Mn13Al4Sb2Si2O28 in C2/m
functional: r2SCAN+U
quadrupole coupling size (Sb): 78.1 MHz
highest NQR line (Sb): 22.3 MHz
field gradient Vzz (Si): 0.70 ×10²¹ V/m²
field gradient's asymmetry (Si): 0.34

BaMn3(CO3)4 in R32
functional: r2SCAN+U
largest spin moment within a sphere: 4.24 μB

Li2ZnSiTe4 in I-4
functional: r2SCAN+rVV10
calculated least direct gap: 2.17 eV
calculated band gap with spin-orbit coupling: 1.69 eV

Rb2In2B2P4O16(OH)2 in P-1
functional: r2SCAN meta-GGA
elastic constant (C11): 114 GPa
elastic constant (C12): 36.7 GPa
elastic constant (C13): 47.5 GPa
elastic constant (C22): 78.9 GPa
elastic constant (C23): 59.3 GPa
elastic constant (C33): 116 GPa

GdCuPb in P6_3/mmc
functional: r2SCAN meta-GGA
states at the Fermi level per eV per atom of its element (Gd 5d): 0.37
states at the Fermi level per eV per atom of its element (Gd 4f): 0.019
states at the Fermi level per eV per atom of its element (Cu 3d): 0.053
states at the Fermi level per eV per atom of its element (Pb 6s): 0.006
states at the Fermi level per eV per atom of its element (Pb 6p): 0.12

La2IrSn4 in Amm2, 119Sn Mössbauer spectrum
functional: r2SCAN meta-GGA
mean isomer shift against CaSnO3 or SnO2: 1.99 mm/s

Cu5Zn7Ga in Imm2
functional: r2SCAN meta-GGA
formation energy: -0.04 eV/atom

ScMg2Sn3 in Cmmm
functional: r2SCAN meta-GGA
volume: 22.9 Å³/atom

Rb2InSbI6 in R3
functional: r2SCAN+rVV10
states at Fermi level with spin-orbit coupling: 0.00 per eV per atom

ZrZn4 in Imma
functional: r2SCAN meta-GGA
states at the Fermi level per eV per atom of its element (Zr 4d): 1.20
states at the Fermi level per eV per atom of its element (Zn 3d): 0.013

Cu6AlSi in Pmm2
functional: r2SCAN meta-GGA
shear modulus: 64.1 GPa
Young's modulus: 169 GPa
Poisson ratio: 0.32
density: 7.66 g/cm³
hydrostatic bulk modulus: 157 GPa
universal anisotropy index: 0.15

Fe4Ir2InSi in P-4m2
functional: r2SCAN meta-GGA
calculated band gap: 0.00 eV

Rb2Mg3O4 in C2/c
functional: r2SCAN meta-GGA
energy above hull: 31 meV/atom
cohesive energy: 4.31 eV/atom
density: 3.64 g/cm³

PdCu5 in Amm2
functional: r2SCAN meta-GGA
electrons per atom (filled shells, Pd 4d): 9.5
band centre from the Fermi level (filled shells, Pd 4d): -3.10 eV
electrons per atom (filled shells, Cu 3d): 9.8
band centre from the Fermi level (filled shells, Cu 3d): -2.79 eV

LiCo(SO4)F in P-1
functional: r2SCAN+U shifted to the HSE06 gap
refractive index at 589 nm (at 16° from c): 1.62
refractive index at 589 nm (at 38° from a): 1.63
refractive index at 589 nm (at 33° from b): 1.63

Rh2SbTe in P-6m2
functional: r2SCAN meta-GGA
elastic constant (C11): 204 GPa
elastic constant (C12): 127 GPa
elastic constant (C13): 100 GPa
elastic constant (C33): 233 GPa
elastic constant (C44): 58.3 GPa

Fe2Cr3O12 in P2_1/c
functional: r2SCAN+U shifted to the HSE06 gap
refractive index at 589 nm (at 22° from c): 2.37
refractive index at 589 nm (along b): 2.40
refractive index at 589 nm (at 13° from a): 2.40

La2Pd4GaSn3 in P-4m2
functional: r2SCAN meta-GGA
states at the Fermi level per eV per atom of its element (La 5d): 0.91
states at the Fermi level per eV per atom of its element (La 4f): 0.090
states at the Fermi level per eV per atom of its element (Pd 4d): 0.26
states at the Fermi level per eV per atom of its element (Ga 4s): 0.037
states at the Fermi level per eV per atom of its element (Ga 4p): 0.52
states at the Fermi level per eV per atom of its element (Sn 5s): 0.036

YScPt2Ga2 in P-3m1
functional: r2SCAN meta-GGA
absorption of a small sphere in water (400 to 700 nm): 18 μm²/μm³
absorption of a small sphere in water (700 to 1350 nm): 8.3 μm²/μm³

TiBrCl3 in Pmn2_1
functional: r2SCAN+rVV10
nearest neighbours (Ti–Cl): 2.18 Å
nearest neighbours (Ti–Br): 2.32 Å

Mg3Fe2O5 in P-1
functional: r2SCAN+U shifted to the HSE06 gap
refractive index at long wavelengths: 1.91
electronic permittivity: 3.64
refractive index at 589 nm: 1.95
birefringence at long wavelengths: 0.051
birefringence at 589 nm: 0.058
Abbe number: 28

LaMgNi4 in F-43m
functional: r2SCAN meta-GGA
mean Bader charge (La): 1.14 e
mean Bader charge (Mg): 1.51 e
mean Bader charge (Ni): -0.66 e

Rb2TeCl2F4 in I4/mmm
functional: r2SCAN + SOC
valence spin splitting: 0.00 meV
valence spin splitting coefficient α: 0.00 eV Å
conduction spin splitting: 0.00 meV
conduction spin splitting coefficient α: 0.00 eV Å

La5Au2Zn in I4/mcm
functional: r2SCAN meta-GGA
net spin moment (with spin-orbit coupling): 0.80 μB per formula unit

LiTlNiF6 in P4_2nm
functional: HSE06 hybrid DFT
calculated band gap: 3.82 eV

NaAg2SnF8 in P2/m
functional: r2SCAN+rVV10
mean Bader basin volume (Na): 8.8 Å³
mean Bader basin volume (Ag): 17.5 Å³
mean Bader basin volume (Sn): 9.3 Å³
mean Bader basin volume (F): 15.1 Å³

Hf2NbAg in P4/mmm
functional: r2SCAN meta-GGA
remark: elastically unstable
elastic constant (C11): 141 GPa
elastic constant (C12): 144 GPa
elastic constant (C13): 106 GPa
elastic constant (C33): 130 GPa
elastic constant (C44): 67.2 GPa
elastic constant (C66): 50.8 GPa

HfIrAl in Cmcm
functional: r2SCAN meta-GGA
interband ε2 (0.5 eV): 54
interband ε2 (0.75 eV): 57
interband ε2 (1 eV): 28
interband ε2 (1.25 eV): 15
interband ε2 (1.5 eV): 15
interband ε2 (2 eV): 15

FeGa2Cl8 in C2/c
functional: r2SCAN+U+rVV10 shifted to the HSE06 gap
refractive index at 589 nm (perpendicular to the bc plane): 1.79
refractive index at 589 nm (along b): 1.82
refractive index at 589 nm (along c): 1.83

Na2PaTe3 in C2/m
functional: r2SCAN+rVV10 shifted to the HSE06 gap
refractive index at 589 nm (perpendicular to the ab plane): 2.47
refractive index at 589 nm (along b): 2.61
refractive index at 589 nm (along a): 2.61

Eu(OH)F in C2/m
functional: r2SCAN meta-GGA
energy above hull: 94 meV/atom
cohesive energy: 4.73 eV/atom
density: 5.63 g/cm³

LaMgSb2 in P4/nmm
functional: r2SCAN+rVV10
wavelength (dip in reflectance): 600 nm
reflectance (dip in reflectance): 32 %